Calculated properties

CH$_3$N(CH)CH$_2$* on Mo(110) by r²SCAN+rVV10//rev-vdW-DF2 (remark: the same calculation in rev-vdW-DF2 missed its lab check) -> formation energy E$_f$ with respect to gaseous CH$_4$, NH$_3$ and H$_2$ 2.19 eV
Al(CH3CH(CH2)CH3)(iPr-amd) adsorbed on Al/Co-terminated CoAl(110), iPr-amd: N,N'-diisopropylacetamidinate by r²SCAN+rVV10//rev-vdW-DF2 (remark: the same calculation in rev-vdW-DF2 missed its lab check; the slab's lower magnetic state isn't used) -> formation energy w.r.t. Al(s) + CH$_4$(g) + NH$_3$(g) + H$_2$(g) 7.01 eV
O$_2$ molecule at an interstitial site in amorphous InGaZnO with an In:Ga:Zn ratio of 2:3:1, site beside a cavity, triplet O$_2$ when q = 0, no metal–O bond at either end, n-type limit with E$_F$ at the CBM, vs. O$_2$ gas by r²SCAN (remark: a learned potential made the glass; not checked against measurements, and a related check on crystals missed; without dispersion; one site in one model) -> energy required to form the defect in charge state 0 -0.09 eV, energy required to form the defect in charge state -1 -0.27 eV, energy required to form the defect in charge state -2 -0.47 eV
Cl_O in a-InGaZnO$_4$ (cooling rate 3 K/ps), average over sites, Fermi energy at the conduction band bottom, with respect to ½Cl$_2$ and ½O$_2$ by HISS (remark: a learned potential made the glass; not checked against measurements; some of its traps are shallow in r2SCAN, and may ionise in a larger cell) -> energy required to form the defect in charge state -1 3.32 eV
CHCCCHCHC on the (211) surface of iridium precovered with 5.5 oxygen atoms per nm², slab area 1.09 × 10⁻¹⁴ cm² per cell by RPBE//rev-vdW-DF2 (remark: the same calculation in rev-vdW-DF2 missed its lab check on clean surfaces) -> formation energy referenced to gas-phase CH$_4$ and H$_2$ 9.03 eV, ΔE$_{ads}$ relative to the clean surface (positive = weaker adsorption) 1.32 eV
O(ads) on Rh(111) by rev-vdW-DF2 (remark: this method missed its lab check) -> formation energy referenced to gas-phase H$_2$O and H$_2$ 0.21 eV
adsorbed AlH(CH$_2$CHCH$_2$) on Al/Rh-terminated RhAl(110) by rev-vdW-DF2 (remark: this method missed its lab check) -> formation energy E$_f$ with respect to solid aluminum and gaseous CH$_4$ and H$_2$ 1.22 eV
one added water molecule (whole or as two hydroxyls) in amorphous In-Ga-Zn oxide (In:Ga:Zn = 1:4:1), at a site beside a void where it rests at charge 0 as two hydroxyls, with O bonded to In at 2.10 Å, In at 2.20 Å, and O bonded to Zn at 1.97 Å, In at 2.16 Å, Fermi level at the conduction band minimum, against water vapour by DD-PBE0 (remark: a learned potential made the glass; not checked against measurements, and a related check on crystals missed; without dispersion; one site in one model) -> energy required to form the defect in charge state 0 -1.01 eV